wurtzite aluminum nitride [P63mc, hexagonal], iron-on-aluminum substitution (FeAl), charge +1, spin 2, about C3v symmetry, nucleus: Al with 4 N at 1.89 Å, 5.01 Å from the atom with the most spin; HSE06; ²⁷Al CQ: 0.35 MHz; spin density integrated over the atom's Voronoi cell: 0.002 electrons; atomic d spin population ρd (PAW sphere): 0.001 electrons
alpha-aluminum oxide [R-3c, rhombohedral], tantalum in an interstitial position (Ta_i), charge +2, spin 1/2, about Ci symmetry, nucleus: Al with 6 O at 1.80 to 2.00 Å, 2.91 Å from the atom with the most spin, mean of 2 alike; PBEsol on HSE06 geometries (remark: this charge is never the stable one; the sign means little, as η is near 1); ²⁷Al CQ: 3.05 MHz